Computed values

| Crystal | Symmetry | Functional | Result |
|---|---|---|---|
| Bi2CuTaO6 | P21/c | HSE | calculated E_g^dir 2.93 eV; calculated energy gap including spin-orbit interaction 2.31 eV; calculated SOC-corrected minimum direct gap 2.31 eV |
| FrBiO3 | R-3 | r²SCAN | hole eff. mass (ab plane) 12 m_0; m_h* along c 13 m_0 |
| layered double perovskite Cs4Bi2CdCl12 | - | r2SCAN+rVV10 | Bi-site V_zz -6.08 ×10²¹ V/m²; EFG asymmetry parameter η at the Bi site 0.00; abs(C_Q) for Bi 62.1 MHz; highest ν_NQR(Bi) 10.3 MHz; Cd-site V_zz -0.26 ×10²¹ V/m²; EFG asymmetry parameter η at the Cd site 0.00 |
| C4H11N2O6P | P21 | r2SCAN+rVV10 | P-site V_zz 3.84 ×10²¹ V/m²; EFG asymmetry parameter η at the P site 0.26 |